formula & symmetry & case & method & remark & ⁴⁵Sc isotropic hfc constant [MHz] & anisotropic hyperfine constant b of ⁴⁵Sc (A∥ = a + 2b) [MHz] \\
\hline
monoclinic HfO2 & P21/c & Sc on Hf's site next to Ta on Hf's site, charge -1, spin 1/2, about C1 symmetry, nucleus: Sc with 7 O at 2.06 to 2.34 Å, part of the defect, 3.25 Å from the atom with the most spin & DD-PBE0 on HSE06 geometries & transition-metal guests' couplings missed their lab check & 4.90 & 0.58 \\
ordered Hf0.5Zr0.5O2 & Pc, #7 & Sc at the Hf position paired with an O-site vacancy, polar orthorhombic phase, Hf and Zr in alternate (001) planes, charge 0, spin 1/2, on the O site with 2 Hf and 1 Zr at a mean 2.11 Å, about C1 symmetry, nucleus: Sc with 6 O at 2.11 to 2.29 Å, part of the defect, 3.91 Å from the atom with the most spin & DD-PBE0 on HSE06 geometries & transition-metal guests' couplings missed their lab check & 90.6 & 12.5 \\
aluminium nitride (AlN) & - & Ca at the Al position paired with Sc at the Al position, charge 0, spin 1/2, about C1 symmetry, nucleus: Sc with 5 N at 2.01 to 2.88 Å, part of the defect, 4.0 Å from the atom with the most spin & hybrid DFT (HSE06) & transition-metal guests' couplings missed their lab check & -0.58 & 0.28 \\
MgO & Fm-3m & Sc on Mg's site, charge 0, spin 1/2, about D4h symmetry, nucleus: Sc with 6 O at 2.14 to 2.21 Å, part of the defect and with the most spin & PBEsol on HSE06 geometries & transition-metal guests' couplings missed their lab check; not a gapped ground state in this method; the orbital term is left out, and may be large & -24.5 & -22.9 \\